Simulation summary

| Compound | Space group | Theory | Energy spacing of the two uppermost valence bands [eV] |
|---|---|---|---|
| tetragonal Na3ZnH5 | I4/mcm | DFT-r2SCAN | 0.53 |
| cubic Zn4P6N12S | I-43m | DFT-r2SCAN | 0.00 |
| C5H22B11NSn | P-1 | r2SCAN+rVV10 | 0.00 |
| CsTlZrF6 | P312 | DFT-r2SCAN | 1.35 |
| rhombohedral CsNF6 | R-3m | DFT-r2SCAN | 0.00 |
| monoclinic Ca2Hf3O8 | C2/m | DFT-r2SCAN | 0.11 |
| triclinic KZn(HPO4)(H2PO4)·H2O | P-1 | DFT-r2SCAN | 0.05 |
| hexagonal BaSnSeS | P63mc | r2SCAN+rVV10 | 0.45 |
| WMoTe2Se2 | P-6m2 | r2SCAN+rVV10 | 0.37 |
| monoclinic C13H11N3O7 | P21 | r2SCAN+rVV10 | 0.05 |
| monoclinic ZnGe2Br6 | C2/c | r2SCAN+rVV10 | 0.10 |
| rhombohedral Ca4CdSe5 | R-3m | r2SCAN+rVV10 | 0.00 |
| monoclinic CsRe3Se4Br2 | P21/c | r2SCAN+rVV10 | 0.00 |
| tetragonal LaBi2O4Cl | P4/mmm | DFT-r2SCAN | 0.26 |
| monoclinic PbZnUO5 | C2/c | DFT-r2SCAN | 0.00 |
| monoclinic Ba2GeO2Te2 | P21/m | r2SCAN+rVV10 | 0.22 |
| CsAu3Te2 | P-3m1 | r2SCAN+rVV10 | 0.00 |
| tetragonal KTl2PaF8 | I-4m2 | DFT-r2SCAN | 0.20 |
| Cu6Zn3As4S12 | R3 | DFT-r2SCAN | 0.00 |
| LiDy2CuO2Se2 | P-4m2 | DFT-r2SCAN | 0.00 |
| monoclinic MgSn3Br2Cl6 | C2/m | r2SCAN+rVV10 | 0.45 |
| orthorhombic Rb4Cl3F | Cmmm | r2SCAN+rVV10 | 0.03 |
| orthorhombic Ca3CrN4 | Pnma | DFT-r2SCAN | 0.00 |
| Zn7Sb2O12 | C2/c | DFT-r2SCAN | 0.00 |
| triclinic C9H19B10N | P-1 | r2SCAN+rVV10 | 0.01 |
| Y2Se3 | C2/m | r2SCAN+rVV10 | 0.00 |
| monoclinic Cs3Rb2InBr6 | C2/m | r2SCAN+rVV10 | 1.29 |
| triclinic C8H6ClI | P1 | r2SCAN+rVV10 | 0.06 |
| ScGaO3 | Pnma | DFT-r2SCAN | 0.00 |
| triclinic C8H9BrOS | P-1 | r2SCAN+rVV10 | 0.59 |
| monoclinic Rb2La2TiS6 | C2/m | r2SCAN+rVV10 | 0.00 |
| InPa(BO3)2 | C2/c | DFT-r2SCAN | 0.40 |